Simulation summary

## Hg3Se2Te(010) surface [Imm2], d_slab = 6.8 Å
PBE results
surface formation energy: 0.16 J m⁻²

## AuPt(10-10) surface [R-3m], d_slab = 6.6 Å
PBEsol results
remark: doubtful: it includes the strain energy of another functional's geometry
surface formation energy: 1.62 J m⁻²

## PdFe(11-20) surface [R-3m], d_slab = 9.5 Å
r2SCAN results
remark: doubtful: it includes the strain energy of another functional's geometry
surface formation energy: 1.77 J m⁻²

## VO2(B), (100) surface plane, d_slab = 17.2 Å
PBE results
surface formation energy: 0.74 J m⁻²

## V2SeS [Pmmn], (100) surface, 8.0 Å film
PBEsol results
surface formation energy: 1.23 J m⁻²

## RuAg2 [Fm-3m], (111) surface, 14.4 Å film
LDA results
remark: doubtful: it includes the strain energy of another functional's geometry
surface formation energy: 1.11 J m⁻²

## PtGe2(110) surface [Pnnm], d_slab = 12.7 Å
vdW-DF-cx results
remark: doubtful: it includes the strain energy of another functional's geometry
surface formation energy: 1.17 J m⁻²

## AlBAs2(110) surface [C2/m], d_slab = 7.0 Å
LDA results
remark: doubtful: it includes the strain energy of another functional's geometry
surface formation energy: 1.15 J m⁻²

## Sr2OS(11-20) surface [R-3m], d_slab = 5.9 Å
SevenNet-0 (machine-learned potential) results
surface formation energy: 0.77 J m⁻²

## L10 NiFe [P4/mmm], (110) surface, 5.2 Å film
PBEsol results
surface formation energy: 2.79 J m⁻²

## face-centered cubic Ru(001) surface, d_slab = 15.2 Å
PBEsol results
remark: doubtful: it includes the strain energy of another functional's geometry
surface formation energy: 3.41 J m⁻²

## NbSi3C4 [R3m], (11-20) surface, 4.7 Å film
PET-MAD-S 1.6 (machine-learned potential) results
surface formation energy: 2.52 J m⁻²

## ordered In0.5Ga0.25Al0.25Sb(11-20) surface [P3m1], d_slab = 4.5 Å
PBEsol results
surface formation energy: 0.39 J m⁻²

## tetragonal BaO2(001) surface, d_slab = 13.5 Å
optB86b-vdW results
remark: doubtful: it includes the strain energy of another functional's geometry
surface formation energy: 0.47 J m⁻²

## corundum-type In2S3(0001) surface, d_slab = 11.7 Å
rSCAN results
remark: doubtful: it includes the strain energy of another functional's geometry
surface formation energy: 0.21 J m⁻²

## MoSi3C4(11-20) surface [P3m1], d_slab = 7.7 Å
revPBE results
remark: doubtful: it includes the strain energy of another functional's geometry
surface formation energy: 2.26 J m⁻²

## WTiO5(100) surface [Pmn2_1], d_slab = 3.8 Å
PBE results
surface formation energy: 0.40 J m⁻²

## Zn2HfBa(110) surface [P4/mmm], d_slab = 5.0 Å
PET-MAD-S 1.6 (machine-learned potential) results
surface formation energy: 0.84 J m⁻²

## Al2NbTi3C2(11-20) surface [P3m1], d_slab = 6.1 Å
SevenNet-l3i5 (machine-learned potential) results
surface formation energy: 2.15 J m⁻²

## rutile TiO2(001) surface [P4_2/mnm], d_slab = 4.4 Å
r2SCAN results
remark: doubtful: it includes the strain energy of another functional's geometry
surface formation energy: 2.26 J m⁻²
lab value: TiO2 (rutile, P42/mnm): mean surface energy 2.2 J/m² (anhydrous surface)

## ordered CdS0.6Se0.4(11-20) surface [R3m], d_slab = 8.4 Å
SevenNet-l3i5 (machine-learned potential) results
surface formation energy: 0.30 J m⁻²

## B20 CoSi [P213], (001) surface, 6.6 Å film
LDA results
surface formation energy: 2.35 J m⁻²

## TiSi [Cmmm], (010) surface, 6.2 Å film
PBE results
remark: doubtful: it includes the strain energy of another functional's geometry
surface formation energy: 1.11 J m⁻²

## Ta [Im-3m], (111) surface, 3.8 Å film
ADP (force field) results
surface formation energy: 3.49 J m⁻²
lab value: Ta (bcc, Im-3m): mean surface energy 2.8 J/m²

## zinc-blende BP [F-43m], (110) surface, 19.2 Å film
PBE+D3(BJ) results
remark: doubtful: it includes the strain energy of another functional's geometry
surface formation energy: 2.42 J m⁻²

## BiPb(010) surface [P2_1/m], d_slab = 4.5 Å
PET-OMAD-S (machine-learned potential) results
remark: doubtful
surface formation energy: 0.29 J m⁻²

## ordered In0.4Ga0.2Al0.4Sb(100) surface [Imm2], d_slab = 9.1 Å
PBEsol results
remark: doubtful: it includes the strain energy of another functional's geometry
surface formation energy: 0.54 J m⁻²

## B1 ZrN(001) surface, d_slab = 13.8 Å
PBE results
surface formation energy: 1.37 J m⁻²

## Co [Fm-3m], (110) surface, 3.7 Å film
r2SCAN+rVV10 results
remark: doubtful: it includes the strain energy of another functional's geometry
surface formation energy: 2.98 J m⁻²
lab value: Co (Fm-3m): mean surface energy 2.282 J/m² (high temperature, near melting point)

## Cd5S4Se [R3m], (11-20) surface, 6.3 Å film
r2SCAN results
surface formation energy: 0.47 J m⁻²

## NbCrO4(100) surface [I-4m2], d_slab = 7.7 Å
LDA results
remark: doubtful: it includes the strain energy of another functional's geometry
surface formation energy: 1.04 J m⁻²

## Sn2Au2CuAg(100) surface [Immm], d_slab = 6.1 Å
PW91 results
remark: doubtful: it includes the strain energy of another functional's geometry
surface formation energy: 0.83 J m⁻²